First-principles data

Formula; Case; Method; Remark; C_Q(¹⁷O) [MHz]; Quadrupole asymmetry parameter η
InGaZnO4 (amorphous); "O atom (bonded to 3 In; 3.47 Å from the defect) at interstitial H (charge -1; as H on metal; nearest metals In at 1.9 Å, Ga at 2.0 Å, Zn at 2.6 Å, Ga at 3.1 Å and Zn at 3.4 Å)"; r²SCAN; "such values missed their lab check; a learned potential made the glass; usually not the lowest form at this charge"; 5.33; 0.33